First-principles data

Within optB86b-vdW, YNiHgSn2 (space group I-4m2) is found to have a formation energy of -0.19 eV/atom.
Within PET-OMAD-S (machine-learned potential), trigonal Pb5ZnSe2Te4 (space group P3m1) is found to have a formation energy of -0.23 eV/atom.
monoclinic SnGe2Pb2 (space group Cm) was studied in DFT-PBEsol, where its formation energy equals 0.21 eV/atom.
Within OFR2, Sr2LuBiO6 (space group Fm-3m) is found to have a formation energy of -2.46 eV/atom.
Within MACE-MPA-0 (machine-learned potential), tetragonal LaAu2Ge2 (space group I4/mmm) is found to have a formation energy of -0.60 eV/atom.
trigonal Hf2TaSe2Te4 (space group P3m1) was studied in r2SCAN+rVV10, where its formation energy equals -0.95 eV/atom.
Sn3SiCGe3 (space group Amm2) was studied in DFT-r2SCAN, where its formation energy equals 0.48 eV/atom.
Within DFT-r2SCAN, hexagonal BaAlSn (space group P-6m2) is found to have a formation energy of -0.57 eV/atom.